Simulation summary

Task: estimate the DFT (PBEsol) result for SrB2MnO6 [R-3, #148] (spins parallel).
Answer: maximum atom-resolved spin moment 2.738 Bohr magnetons

Q: What does r2SCAN meta-GGA give for InFeGaF6 [C2]?
A: The V/N is 16.2 A^3/atom.

Q: What does AM05 give for Ba2LuBiO6 [P4/mmm, #123] (P4/mmm order with 33% unlike pairs)?
A: The density of states within about 0.4 eV of the Fermi energy is 0.191 states/eV per atom.

Task: estimate the MACE-MPA-0 (machine-learned potential) result for Ca2TaSnO6 [R3, #146].
Answer: minimum optical phonon frequency ω_min at the Γ point (imaginary modes negative) 140.9 cm⁻¹